{"compound": "MgNi3F8", "space_group": "R-3m", "method": "r2SCAN+U+rVV10", "1D u_rms(Mg) at 298 K [Å]": 0.102, "1D u_rms(Ni) at 298 K [Å]": 0.088, "1D u_rms(F) at 298 K [Å]": 0.097}
{"compound": "HoAsO4", "space_group": "I41/amd", "method": "r2SCAN", "1D u_rms(Ho) at 298 K [Å]": 0.063, "1D u_rms(As) at 298 K [Å]": 0.061, "1D u_rms(O) at 298 K [Å]": 0.089}
{"compound": "Ca2NiWO6", "space_group": "#14", "method": "r2SCAN+U", "1D u_rms(Ca) at 298 K [Å]": 0.083, "1D u_rms(Ni) at 298 K [Å]": 0.065, "1D u_rms(W) at 298 K [Å]": 0.056, "1D u_rms(O) at 298 K [Å]": 0.080}
{"compound": "CoPt2O6", "space_group": "P-31m", "method": "r2SCAN+U", "1D u_rms(Co) at 298 K [Å]": 0.068, "1D u_rms(Pt) at 298 K [Å]": 0.053, "1D u_rms(O) at 298 K [Å]": 0.073}
{"compound": "β-calcium tetraborate", "method": "r2SCAN", "1D u_rms(Ca) at 298 K [Å]": 0.094, "1D u_rms(B) at 298 K [Å]": 0.058, "1D u_rms(O) at 298 K [Å]": 0.063}
{"compound": "Ga2ZrI6", "space_group": "#148", "method": "r2SCAN+rVV10", "1D u_rms(Ga) at 298 K [Å]": 0.193, "1D u_rms(Zr) at 298 K [Å]": 0.133, "1D u_rms(I) at 298 K [Å]": 0.162}
{"compound": "TbBi2O4Cl", "space_group": "#123", "method": "r2SCAN", "1D u_rms(Tb) at 298 K [Å]": 0.076, "1D u_rms(Bi) at 298 K [Å]": 0.075, "1D u_rms(O) at 298 K [Å]": 0.084, "1D u_rms(Cl) at 298 K [Å]": 0.132}
{"compound": "NiIr2", "space_group": "#71", "method": "r2SCAN", "1D u_rms(Ni) at 298 K [Å]": 0.064, "1D u_rms(Ir) at 298 K [Å]": 0.051}
{"compound": "MnAlGe (manganese aluminum germanide)", "space_group": "#62", "method": "r2SCAN", "1D u_rms(Mn) at 298 K [Å]": 0.078, "1D u_rms(Al) at 298 K [Å]": 0.089, "1D u_rms(Ge) at 298 K [Å]": 0.083}
{"compound": "full-Heusler YPd2Pb", "method": "r2SCAN", "1D u_rms(Y) at 298 K [Å]": 0.111, "1D u_rms(Pd) at 298 K [Å]": 0.168, "1D u_rms(Pb) at 298 K [Å]": 0.106}
{"compound": "olivine-type Ca2GeS4", "method": "r2SCAN+rVV10", "1D u_rms(Ca) at 298 K [Å]": 0.117, "1D u_rms(Ge) at 298 K [Å]": 0.098, "1D u_rms(S) at 298 K [Å]": 0.113}
{"compound": "LaRhSi", "space_group": "P213", "method": "r2SCAN", "1D u_rms(La) at 298 K [Å]": 0.105, "1D u_rms(Rh) at 298 K [Å]": 0.101, "1D u_rms(Si) at 298 K [Å]": 0.103}
{"compound": "FeRuP4", "space_group": "#10", "method": "r2SCAN", "1D u_rms(Fe) at 298 K [Å]": 0.049, "1D u_rms(Ru) at 298 K [Å]": 0.046, "1D u_rms(P) at 298 K [Å]": 0.057}
{"compound": "MgP2", "space_group": "#64", "method": "r2SCAN", "1D u_rms(Mg) at 298 K [Å]": 0.106, "1D u_rms(P) at 298 K [Å]": 0.090}
{"compound": "Sc2Ti2O7", "space_group": "#12", "method": "r2SCAN", "1D u_rms(Sc) at 298 K [Å]": 0.071, "1D u_rms(Ti) at 298 K [Å]": 0.067, "1D u_rms(O) at 298 K [Å]": 0.096}
{"compound": "NiCoCrO4", "space_group": "#91", "method": "r2SCAN+U", "1D u_rms(Ni) at 298 K [Å]": 0.064, "1D u_rms(Co) at 298 K [Å]": 0.068, "1D u_rms(Cr) at 298 K [Å]": 0.060, "1D u_rms(O) at 298 K [Å]": 0.071}
{"compound": "Zn2SiO5", "space_group": "#44", "method": "r2SCAN", "1D u_rms(Zn) at 298 K [Å]": 0.091, "1D u_rms(Si) at 298 K [Å]": 0.077, "1D u_rms(O) at 298 K [Å]": 0.108}
{"compound": "BaSrZn2O2Se2", "space_group": "#156", "method": "r2SCAN", "1D u_rms(Ba) at 298 K [Å]": 0.103, "1D u_rms(Sr) at 298 K [Å]": 0.098, "1D u_rms(Zn) at 298 K [Å]": 0.109, "1D u_rms(O) at 298 K [Å]": 0.103, "1D u_rms(Se) at 298 K [Å]": 0.096}
{"compound": "Ba6ZrO8", "space_group": "Fm-3m", "method": "r2SCAN", "1D u_rms(Ba) at 298 K [Å]": 0.106, "1D u_rms(Zr) at 298 K [Å]": 0.068, "1D u_rms(O) at 298 K [Å]": 0.098}
{"compound": "BaDy2MnO5", "space_group": "#62", "method": "r2SCAN+U", "1D u_rms(Ba) at 298 K [Å]": 0.091, "1D u_rms(Dy) at 298 K [Å]": 0.062, "1D u_rms(Mn) at 298 K [Å]": 0.070, "1D u_rms(O) at 298 K [Å]": 0.087}
{"compound": "LiRhS2", "space_group": "#164", "method": "r2SCAN", "1D u_rms(Li) at 298 K [Å]": 0.152, "1D u_rms(Rh) at 298 K [Å]": 0.069, "1D u_rms(S) at 298 K [Å]": 0.080}
{"compound": "CuVO(SeO3)2", "space_group": "#14", "method": "r2SCAN+rVV10", "1D u_rms(Cu) at 298 K [Å]": 0.103, "1D u_rms(V) at 298 K [Å]": 0.083, "1D u_rms(Se) at 298 K [Å]": 0.085, "1D u_rms(O) at 298 K [Å]": 0.106}
{"compound": "SrMgSbF", "space_group": "#129", "method": "r2SCAN", "1D u_rms(Sr) at 298 K [Å]": 0.110, "1D u_rms(Mg) at 298 K [Å]": 0.108, "1D u_rms(Sb) at 298 K [Å]": 0.099, "1D u_rms(F) at 298 K [Å]": 0.114}
{"compound": "Cs3Cr2Br9", "space_group": "P63/mmc", "method": "r2SCAN+U+rVV10", "1D u_rms(Cs) at 298 K [Å]": 0.161, "1D u_rms(Cr) at 298 K [Å]": 0.125, "1D u_rms(Br) at 298 K [Å]": 0.148}